We ran AM05 on Hf$_3$ZrSe$_4$H$_8$ (#160) and found that its enthalpy of formation is -0.8 eV atom⁻¹.
We ran HSE12 on Mg$_4$Pd$_3$Cu (#12) and found that its calculated band gap is 0.0 eV.